Calculated properties

Q: What does HSE06 give for O vacancy with 2 added H atoms near the amorphous HfO2/amorphous InGaZn4O7 interface (within non-crystalline InGaZn4O7, 0.9 Å from interface no. 2) (remark: one site in one model; a metastable level; the passivant doesn't stay bonded at the defect; the defect moves or rebonds away from this site; a nearby site is lower; a lower state of another sort isn't counted; its depth differs with its charge; this method missed its lab check)?
A: The transition level above valence band of amorphous InGaZn4O7 (+4/+3) is 1.39 eV.

Q: What does HSE06 give for H_i point defect near the interface of a-Al2O3 on a-InGaZn4O7 (depth of 1.7 Å in amorphous InGaZn4O7 from interface 2, 1 O neighbor(s) in charge state +1, 2 Zn neighbor(s) in charge state -1) (remark: one site in one model; one charge is only metastable; the glass itself may hold the carrier; its depth differs with its charge; this method missed its lab check)?
A: The transition level above valence band of amorphous InGaZn4O7 (+1/-1) is 3.40 eV, the transition level below conduction band of amorphous InGaZn4O7 (+1/-1) is -0.93 eV, the transition level above valence band of amorphous Al2O3 (+1/-1) is 3.55 eV and the transition level below conduction band of amorphous Al2O3 (+1/-1) is 1.88 eV.